When a (10-11)-oriented surface of ScMgAu<sub>2</sub>Zn<sub>2</sub> [P-3m1, no. 164] (terminated by half a layer of Sc over Zn) is calculated with r2SCAN meta-GGA, the displacement of surface scandium atoms away from the middle of the slab is -0.44 angstrom.
We ran r²SCAN+rVV10 on a (11-1)-oriented surface of C<sub>6</sub>H<sub>8</sub>Ag<sub>2</sub>N<sub>4</sub>O<sub>6</sub>S [P-1, no. 2] (terminated by H (out of HO<sub>2</sub>) over CNO, 2 H, 2 O (out of HO<sub>2</sub>) and AgH) and found that its displacement of surface hydrogen atoms away from the middle of the slab is 0.07 angstrom.
When the (221) surface of Mn5Fe3 [Cmmm] (ending in Mn5Fe3 over Mn5Fe3) is calculated with r2SCAN meta-GGA, the displacement of surface iron atoms away from the middle of the slab is -0.08 angstrom.
We ran r²SCAN+rVV10 on a (100)-oriented surface of monoclinic MnSb<sub>2</sub>S<sub>4</sub> (terminated by Sb over 2 S) and found that its displacement of surface antimony atoms away from the middle of the slab is -0.12 angstrom.
When the (111) surface of ThO2 [Fm-3m] (ending in O over Th) is calculated with r2SCAN meta-GGA, the displacement of surface oxygen atoms away from the middle of the slab is -0.08 angstrom.
We ran r2SCAN meta-GGA on a (100)-oriented surface of orthorhombic Sc<sub>2</sub>Mo<sub>3</sub>O<sub>12</sub> (terminated by O over O and MoO) and found that its displacement of surface oxygen atoms away from the middle of the slab is -0.13 angstrom.
We ran r2SCAN meta-GGA on a (01-12)-oriented surface of α-GaPO<sub>4</sub> [P3<sub>1</sub>21, no. 152] (terminated by O over O) and found that its displacement of surface oxygen atoms away from the middle of the slab is -0.84 angstrom.
We ran r2SCAN meta-GGA on the (110) surface of Ag2PdF6 [P42/mnm] (ending in F over 2 F) and found that its displacement of surface fluorine atoms away from the middle of the slab is 0.00 angstrom.
We ran r2SCAN meta-GGA on a (001)-oriented surface of VO(AsO<sub>4</sub>) [Pnma, no. 62] (terminated by 2 O (out of VO<sub>2</sub>) over V (out of VO<sub>2</sub>), O, As, 4 O, As, O, VO<sub>2</sub> and VO<sub>2</sub>) and found that its displacement of surface oxygen atoms away from the middle of the slab is -0.08 angstrom.
When the (11-1) surface of Y2O2(O2) [C2/m] (ending in O over O and Y) is calculated with r2SCAN meta-GGA, the displacement of surface oxygen atoms away from the middle of the slab is -0.13 angstrom.
When a (010)-oriented surface of KAlH<sub>4</sub>P<sub>4</sub>O<sub>14</sub> [P-1, no. 2] (terminated by half a layer of KH<sub>2</sub> over O) is calculated with r²SCAN+rVV10, the displacement of surface potassium atoms away from the middle of the slab is -0.18 angstrom.
We ran r2SCAN meta-GGA on the (210) surface of LiH2PO3 [Pna21] (ending in LiH3O2 over O) and found that its displacement of surface oxygen atoms away from the middle of the slab is -0.18 angstrom and its displacement of surface lithium atoms away from the middle of the slab is -0.29 angstrom.
We ran r2SCAN meta-GGA on a (0001)-oriented surface of trigonal Li<sub>2</sub>ZrF<sub>6</sub> (terminated by half a layer of Li over 3 F) and found that its displacement of surface lithium atoms away from the middle of the slab is -0.54 angstrom.
We ran r²SCAN+U on a (11-20)-oriented surface of rhombohedral BiFeO<sub>3</sub> (terminated by O over O and O) and found that its displacement of surface oxygen atoms away from the middle of the slab is -0.39 angstrom.
When the (001) surface of CaSiN2 [Pbca] (ending in N over CaSi, N, N, CaSi, N, N and CaSi) is calculated with r2SCAN meta-GGA, the displacement of surface nitrogen atoms away from the middle of the slab is -0.06 angstrom.
We ran r2SCAN meta-GGA on a (001)-oriented surface of Rb<sub>3</sub>NaTiO<sub>4</sub> [P2<sub>1</sub>/c, no. 14] (terminated by Rb over O, Rb and RbNa) and found that its displacement of surface rubidium atoms away from the middle of the slab is 0.04 angstrom.